GaMgO4V (space group Imma); DFT-r2SCAN; electronic DOS in a window of about ±0.4 eV centered on the Fermi energy: 0.268 states/eV per atom; spin polarization P close to the Fermi level: 99.98 %; maximum spin magnetic moment on a single atom: 1.839 μ_B
AgNi2Pb (space group Fm-3m); MVS; electronic DOS in a window of about ±0.4 eV centered on the Fermi energy: 0.580 states/eV per atom
MnPt (space group P4/mmm); AM05; electronic DOS in a window of about ±0.4 eV centered on the Fermi energy: 0.555 states/eV per atom; maximum spin magnetic moment on a single atom: 3.553 μ_B; vs lab value: ordered moment = 4.3 μB (for Mn, neutron diffraction)
ordered BaSn0.75Ge2.25 (space group Cm), -1.6% uniaxial strain along [001]; DFT-PBEsol; electronic DOS in a window of about ±0.4 eV centered on the Fermi energy: 0.428 states/eV per atom; strain-induced change in total energy: 1.512 meV/atom; tension-positive uniaxial stress: -1.251 GPa